When a MoSe2/WSe2/WSe2 van der Waals heterostructure (bottom/middle/top) in the AbA/BaB/AcA configuration (sites lettered from the bottom, anions in capitals, strained to a common lattice) is calculated with HSE06 on r2SCAN+rVV10 geometries (remark: not checked against measurements), the layer 2 character of the conduction-band minimum (bottom layer = 1) is 0.00 % and the layer 3 character of the conduction-band minimum (bottom layer = 1) is 0.00 %.
We ran HSE06 on r2SCAN+rVV10 geometries on a stack of MoS2, WS2 and WS2 (bottom to top) in AbA BcB CbC stacking (sites lettered from the bottom, anions in capitals, strained to a common lattice) (remark: not checked against measurements) and found that its layer 2 character of the conduction-band minimum (bottom layer = 1) is 0.00 % and its layer 3 character of the conduction-band minimum (bottom layer = 1) is 0.00 %.
When a stack of α-In2Se3-type In2S3 (fourfold side up), α-In2Se3-type In2S3 (fourfold side down) and α-In2Se3-type In2S3 (fourfold side down) (bottom to top) in AcBbA BcCaB CaAbC stacking (sites lettered from the bottom, anions in capitals) is calculated with r2SCAN+rVV10 (remark: not checked against measurements; rough, as the gap is nearly or fully closed), the layer 2 character of the conduction-band minimum (bottom layer = 1) is 54 % and the layer 3 character of the conduction-band minimum (bottom layer = 1) is 3 %.
We ran rev-vdW-DF2 with spin-orbit coupling on a 3-layer stack of α-In2Se3 (fourfold side down) in AbBcA BcCaB CaAbC stacking (sites lettered from the bottom, anions in capitals) (remark: not checked against measurements; rough, as the gap is nearly or fully closed) and found that its layer 2 character of the conduction-band minimum (bottom layer = 1) is 5 % and its layer 3 character of the conduction-band minimum (bottom layer = 1) is 50 %.
When a 3-layer stack of InSe in AbbA BccB CbbC stacking (sites lettered from the bottom, anions in capitals) is calculated with r2SCAN+rVV10 (remark: not checked against measurements), the layer 2 character of the conduction-band minimum (bottom layer = 1) is 41 % and the layer 3 character of the conduction-band minimum (bottom layer = 1) is 30 %.
We ran rev-vdW-DF2 with spin-orbit coupling on a 3-layer stack of GaSe in AbbA CaaC AccA stacking (sites lettered from the bottom, anions in capitals) (remark: not checked against measurements) and found that its layer 2 character of the conduction-band minimum (bottom layer = 1) is 38 % and its layer 3 character of the conduction-band minimum (bottom layer = 1) is 31 %.
When a van der Waals stack of 3 H-phase MoTe2 sheets in the order AbA, BaB, AbA (sites lettered from the bottom, anions in capitals) is calculated with rev-vdW-DF2 with spin-orbit coupling (remark: not checked against measurements), the layer 2 character of the conduction-band minimum (bottom layer = 1) is 50 % and the layer 3 character of the conduction-band minimum (bottom layer = 1) is 25 %.
When a 3-layer MoSe2 slab with the stacking sequence AbA-CaC-AbA (sites lettered from the bottom, anions in capitals) is calculated with r2SCAN+rVV10 (remark: not checked against measurements), the layer 2 character of the conduction-band minimum (bottom layer = 1) is 56 % and the layer 3 character of the conduction-band minimum (bottom layer = 1) is 22 %.
We ran r2SCAN+rVV10 on a 3-layer stack of BN in Ab Bc Cb stacking (sites lettered from the bottom, anions in capitals) (remark: not checked against measurements) and found that its layer 2 character of the conduction-band minimum (bottom layer = 1) is 52 % and its layer 3 character of the conduction-band minimum (bottom layer = 1) is 32 %.
When a 3-layer stack of GaS in AbbA BccB CbbC stacking (sites lettered from the bottom, anions in capitals) is calculated with rev-vdW-DF2 with spin-orbit coupling (remark: not checked against measurements), the layer 2 character of the conduction-band minimum (bottom layer = 1) is 40 % and the layer 3 character of the conduction-band minimum (bottom layer = 1) is 28 %.